Fe substituting for Zn (site 2 of 2) in CaZn2O3 (space group P3m1) (1 in 8) was studied in GGA-PBEsol (remark: doubtful: the moment doesn't fit the electron count, so bands are partly filled on this k-mesh), where its cell spin magnetic moment equals 4.375 μB and its maximum site-projected spin moment equals 3.600 μB.
Within HSE, Zn substituting for Cu (Zn_Cu) (next to 8 Cu) in beta1-AlCu3 (4.17% Zn-doped) is found to have a near-Fermi-level density of states (DOS, window half-width ≈ 0.4 eV) of 0.230 states/eV per atom.
Within LDA, the (11-20) YH2Cl surface (space group P6/mmm, hexagonal) (3.8 Å slab) is found to have an E_vac − E_CBM of 3.69 eV.
the (010) AlGa3As2Sb2 surface (space group Cm, monoclinic) (10.5 Å slab) was studied in GGA-PBEsol, where its surface energy γ equals 0.57 J/m2.
Within r²SCAN, the (110) surface of RhNiCu4 (space group P4/mmm) (3.6 Å film) (remark: doubtful) is found to have a vacuum work function of 4.77 eV.
Within PET-OMat-S (machine-learned potential), the (110) CsCl-type TlSm surface (5.5 Å slab) is found to have a surface energy γ of 0.76 J/m2.
V substituting for Nb (site 1 of 3) in Nb10Ga6C (space group P-31m) (1 in 30) was studied in r²SCAN, where its a-axis length equals 7.733 Å, its c-axis lattice parameter equals 5.247 Å, its average nearest-neighbor distance at the 8-coordinate dopant site equals 2.633 Å and its ΔV_atom/V_atom equals -0.703 %.
Within HSE, the (001) surface of Ag2SO3 (space group P21/c) (9.4 Å film) is found to have a surface energy γ of 0.21 J/m2.